Simulation summary

1. Ta₂W₂CN₃ (P3m1, trigonal): DFT (r2SCAN) density of states within about 0.2 eV of the Fermi level 0.243 states/eV per atom
2. ordered HgPbAs₀.₅PSb₀.₅ (C2, monoclinic): HSE03 density of states within about 0.2 eV of the Fermi level 0.049 states/eV per atom
3. ZrSSe (R-3m), on the lattice of PtSSe: DFT (r2SCAN) density of states within about 0.2 eV of the Fermi level 0.075 states/eV per atom
4. LaCr2Si2C (P4/mmm), +0.5% uniaxial strain along [001]: rMS-RPBEl density of states within about 0.2 eV of the Fermi level 0.557 states/eV per atom, energy relative to the unstrained cell 0.314 meV/atom, uniaxial stress, positive in tension 1.345 GPa